Computed values

Compound  System  Method  Remark  Result
bare Mo(110)  C atom (in C6H6N; bonded to H and 2 C, and to 2 Mo of the surface; one of 2 alike) of the adsorbed product of the step aniline → NHPh* + H* (aniline dissociates at a bond to H), coverage 0.89 per nm²  PBEsol ΔSCF on r2SCAN+rVV10 geometries  not checked against measurements; the product may have lower forms  core-level C 1s binding-energy shift (relative to C bonded to H and 2 C in gaseous aniline, C-C 1.39 to 1.40 Å, after adding the adsorbate-free surface's work function) -0.53 eV
Al2O3 (amorphous, 7.2 surface OH per nm²)  C atom (in a molecule with no bond to the surface; bonded to 3 H and Si; one of 3 alike) of intact adsorbed SiMe3(NEt2), areal coverage of 0.90 per square nanometer  r2SCAN ΔSCF on r2SCAN+rVV10 geometries  not checked against measurements; one small patch, and a learned potential made the glass; the surface is metastable, as it has a lower form  core-level C 1s binding-energy shift (relative to C bonded to 3 H and Si in gaseous SiMe3(NEt2)) -0.36 eV; initial-state part of the C 1s shift (relative to C bonded to 3 H and Si in gaseous SiMe3(NEt2)) 0.49 eV; final-state (screening) part of the C 1s shift (relative to C bonded to 3 H and Si in gaseous SiMe3(NEt2)) -0.85 eV
hydroxylated m-HfO2(001) at a bridging OH coverage of 7.6 nm⁻²  C atom (bonded to H and 2 C) of intact adsorbed hexafluoroacetylacetone (enol), areal coverage of 0.95 per square nanometer  PBEsol ΔSCF on r2SCAN+rVV10 geometries  not checked against measurements; at best metastable, as a reacted form is lower  C 1s CLS (ref. C bonded to H and 2 C in Hhfac gas) -2.24 eV
clean (100) surface of copper  C atom (bonded to H and 2 O) of intact adsorbed HCOOH, areal coverage of 0.99 per square nanometer  r2SCAN ΔSCF on r2SCAN+rVV10 geometries  not checked against measurements  E_B(C 1s) + φ(adsorbate-free surface) − E_B(C 1s of gaseous HCOOH, site bonded to H and 2 O) -3.47 eV; initial-state part of the C 1s shift (relative to C bonded to H and 2 O in gaseous HCOOH, after adding the adsorbate-free surface's work function) 1.19 eV; final-state (screening) part of the C 1s shift (relative to C bonded to H and 2 O in gaseous HCOOH, after adding the adsorbate-free surface's work function) -4.66 eV